{"formula": "Sr2ZnPAs", "sg": "Cmc21", "case": "(100) surface, 8.4 Å film", "xc": "optB88-vdW", "ionization potential [eV]": 3.4}
{"formula": "V4NiRh3", "sg": "Amm2", "xc": "DFT (r2SCAN)", "average volume per atom [A^3/atom]": 13}
{"formula": "LaPtSn", "sg": "P31m", "case": "neutral La vacancy, 27-atom cell", "xc": "MGGAC", "D(E) averaged from about 0.4 eV below to about 0.4 eV above E_F [states/eV per atom]": 0.371}
{"formula": "LuPtSn", "sg": "No. 189", "case": "(10-10) surface plane, 6.4 Å thick layer", "xc": "vdW-DF2", "remark": "doubtful: it includes the strain energy of another functional's geometry", "γ_surf [J m⁻²]": 0.8}
{"formula": "AgAu2Mn", "sg": "No. 119", "xc": "SevenNet-l3i5 (machine-learned potential)", "min. optical phonon freq. at Γ (imag. as negative) [cm-1]": 60.83}
{"formula": "CrF6Tl2", "sg": "No. 164", "xc": "PBEsol+DMFT", "largest long-lived d-shell local moment in the paramagnetic state [μ_B]": 2.878, "maximum short-time (τ = 0) d-shell moment [μ_B]": 3.015}
{"formula": "Mg3Nb6O11", "sg": "No. 164", "case": "Ti(Nb), 1-in-12 replacement", "xc": "DFT (PBEsol)", "remark": "doubtful: the moment doesn't fit the electron count, so bands are partly filled on this k-mesh", "net spin magnetic moment per cell [μ_B]": 0.840, "highest spin magnetic moment among all atomic sites [μ_B]": 0.161}
{"formula": "Nb10Sn7", "sg": "P-31m", "case": "Ga substituting for Sn (6-fold site), 1 in 14", "xc": "r2SCAN+SOC", "D(E) averaged from about 0.4 eV below to about 0.4 eV above E_F [states/eV per atom]": 0.570}